Crystal  Symmetry  Case  Method  Remark  Result  experimental value
PtAg3  #221  strained +1.2% in shear between [001] and [110]  r2SCAN  -  computed bandgap energy 0.00 eV  -
Ca4ZnO5  #79  (001) in-plane biaxial strain of +0.5%  PBEsol  -  E(ε) − E(0) 0.415 meV atom⁻¹; avg. in-plane stress (+ = tension) 1.272 GPa  -
TaZnAl2  P4/mmm  -  WC  -  compression modulus 138 GPa  -
Cd4SeSTe2  I-4  -  MS1  doubtful: it includes the strain energy of another functional's geometry  E_f -0.53 eV atom⁻¹  -
W2Mo2SeTe7  P3m1  -  r2SCAN+rVV10  -  atomic volume 25.1 A^3/atom  -
NbRu5PtAl5  #119  -  HSE06  -  computed bandgap energy 0.00 eV  -
TlNiScF6  P312  -  HSE06  -  computed bandgap energy 5.73 eV  -
Sn3SSe2Te3  #156  -  PET-OMat-S (machine-learned potential)  doubtful: it includes the strain energy of another functional's geometry  E_f -0.17 eV atom⁻¹  -
Ti4CdSiC2  #187  -  LDA  -  N(E) within ~0.2 eV of EF 0.472 states/eV per atom  -
Fr2CuCl5  #123  (001) in-plane biaxial strain of +0.75%  HSE06  -  computed bandgap energy 0.00 eV  -
Al2GeSe  #122  (001) in-plane biaxial strain of -2.4%  MS1  -  hole effective mass (harmonic mean over directions) 0.485 m₀; E(ε) − E(0) 9.567 meV atom⁻¹; avg. in-plane stress (+ = tension) -2.701 GPa  -
Pt4NiAl2Ge3  #38  -  HISS  -  N(E) within ~0.2 eV of EF 0.261 states/eV per atom  -
Ta2NbB4  Immm  -  PET-OMat-S (machine-learned potential)  without LO-TO splitting  ω_max(Γ) 753 cm⁻¹  -
BaNiPb2  #63  -  HSE06  -  atomic volume 28.1 A^3/atom  -
rhombohedral Sb  -  -  LAK  -  computed bandgap energy 0.00 eV  Sb (amorphous): band gap = 0.1 eV
InSbSe3  #9  -  HSEsol  -  computed bandgap energy 1.14 eV  InSbSe3 (α, orthorhombic): band gap = 1.1 eV
LaInS2  #166  +3% (0001) biaxial strain, out-of-plane dimension fixed  PBEsol  -  computed bandgap energy 1.49 eV  -
C5FeSe5  #15  -  GW (G0W0@r2SCAN)  -  computed bandgap energy 2.73 eV  -
TaRuCoAl  #47  -  HSE06  -  N(E) within ~0.2 eV of EF 0.303 states/eV per atom; near-EF spin polarization 84.00 %; largest on-site spin moment 1.520 μ_B  -
ScCuZnAl  F-43m  -  PBEsol  -  E_f -0.40 eV atom⁻¹  -
C13H10N4Te5  #5  (010) in-plane biaxial strain of -1.5%  r2SCAN+D3(BJ)  -  effective mass of electrons 2.90 m₀  -
IrCu2Ni  I4/mmm  -  PET-OMat-S (machine-learned potential)  -  elastic stiffness constant C44 91.28 GPa; Poisson's ratio from the Hill-averaged bulk and shear moduli 0.360; longitudinal wave velocity of the polycrystalline aggregate 4.611 km s⁻¹; transverse wave speed cT in a polycrystalline solid 2.156 km s⁻¹; elastic-constant Debye temperature TD 312.8 K  -
PdNiSn  #129  -  vdW-DF2  -  N(E) within ~0.2 eV of EF 0.321 states/eV per atom  -
BeZnGe2As4  #121  -  PET-MAD-S 1.6 (machine-learned potential)  -  Hill shear modulus 45.53 GPa; Young's modulus (Voigt–Reuss–Hill average) 111.5 GPa; elastic stiffness constant C11 111.7 GPa; elastic stiffness constant C12 45.32 GPa; elastic stiffness constant C13 46.53 GPa; elastic stiffness constant C33 107.3 GPa  -